PBEsol with a finer k-mesh on r²SCAN+rVV10 geometries predicts that a shorted capacitor of wurtzite GaN (0001) between Pt(111) electrodes (8 cation planes thick, fcc Pt strained to fit the film, abrupt single-domain model) (remark: the same calculation in r2SCAN+rVV10 missed its lab check; includes any change in the interface's bonding) has a change in electron Schottky barrier height on polarization reversal (P away from minus toward the electrode) of -0.08 eV. LAK on r²SCAN geometries gives an O atom (bonded to 2 In and 1 Ga; 2.54 Å from the defect) at an O vacancy (charge +2; the missing O was bonded to 2 In and 2 Zn; nearest metals Zn at 2.1 Å, In at 2.3 Å, In at 2.4 Å, Zn at 2.6 Å and Ga at 3.2 Å) in amorphous form of InGaZnO4 (remark: such values missed their lab check; a learned potential made the glass) a ¹⁷O NMR quadrupolar coupling parameter C_Q of 3.81 MHz. DFT (PBEsol) predicts that rhombohedral LiNbO3 [R3c, No. 161] (LiNbO3 structure, under uniaxial tensile stress along [10-1-1]) (remark: not checked against measurements) has an ε_eng at peak tensile stress of 8.8 %. RPBE//rev-vdW-DF2 gives the CCHCH2CCCHCHC + O → CCHCHCCCH2CC + OH reaction with all species adsorbed on Ir(211) a barrier height from the separately adsorbed reactants of 2.05 eV.